Co2Cu3Pt3 (space group Pm) was studied in TASK, where its magnetic moment per atom equals 0.6 μ_B/atom.